Computed values

formula	symmetry	theory	refractive index at long wavelengths	electronic permittivity	refractive index at 589 nm	birefringence at long wavelengths	birefringence at 589 nm	Abbe number
Ca3Rb4F10	I4/mmm, #139	r²SCAN shifted to the HSE06 gap	1.43	2.05	1.44	0.002	0.002	99
C20H30Br2Th	Fmm2, #42	r²SCAN+rVV10 shifted to the HSE06 gap	1.73	3.01	1.77	0.071	0.082	27
NaRbF2	P4/nmm, #129	r²SCAN shifted to the HSE06 gap	1.39	1.92	1.39	0.010	0.010	92
Lu2BaO4	Cmcm, #63	r²SCAN shifted to the HSE06 gap	1.97	3.89	2.00	0.048	0.054	44